(001) CdPb4S5 surface (space group I4/m, No. 87), t_film = 8.8 Å by DFT-HSE06 => specific surface energy 0.21 J/m2
TiVCrMn (space group F-43m), neutral Cr-on-V antisite, 32-atom cell by MS-PBEl => density of states N(E) averaged over approximately E_F ± 0.4 eV 1.165 states/eV per atom
CuAuSi (space group F-43m, No. 216), neutral Au vacancy, 24-atom cell, chemical potentials of the pure elements by BEEF-vdW (remark: doubtful: it includes the strain energy of another functional's geometry) => ΔE_f 0.47 eV
TiZr2Pb3O9 (space group P3m1, No. 156), neutral Pb vacancy (site 1 of 3), periodic cell with 30 atoms by DFT-r2SCAN => total spin moment per cell 1.915 Bohr magnetons, maximum site-projected spin moment 0.230 Bohr magnetons
MgNiIn5 (space group P4/mmm), neutral In vacancy (11-fold site), 28-atom cell by DFT-r2SCAN => density of states N(E) averaged over approximately E_F ± 0.4 eV 0.415 states/eV per atom
Ni6PtPdMn4 (space group C2/m, No. 12) by MACE-MPA-0 (machine-learned potential) => aggregate shear-wave velocity V_S 2.803 km s⁻¹, Debye temperature from elastic constants 398.4 K
YZrZn (space group Cmcm), neutral Ar interstitial, 36-atom cell by DFT-r2SCAN => largest host-atom relaxation distance 0.511 Å
Cu2PdTi2 (space group P4/nmm, No. 129) by DFT-PBEsol (remark: without LO-TO splitting) => highest phonon wavenumber at q = 0 (without LO–TO splitting) 309 cm-1